Calculated properties

| Formula | Symmetry | System | Functional | Remark | Oxygen-17 hyperfine interaction tensor eigenvalue closest to zero [MHz] | ¹⁷O A-tensor eigenvalue of intermediate magnitude [MHz] | Oxygen-17 hyperfine interaction tensor eigenvalue farthest from zero [MHz] | Core spin-polarisation contribution to A_iso(¹⁷O) [MHz] |
|---|---|---|---|---|---|---|---|---|
| monoclinic HfO2 | P2_1/c | complex of a substitutional Sc impurity at the Hf site and a substitutional N impurity at the O site, charge -1, spin 1/2, on the O site with 4 Hf at a mean 2.20 Å, about C1 symmetry, nucleus: O with 2 Hf at 2.04 to 2.10 Å and 1 Sc at 2.07 Å, 2.63 Å from the atom with the most spin, mean of 2 alike | HSE06 | this charge is never the stable one | -7.80 | -7.95 | -26.7 | 4.92 |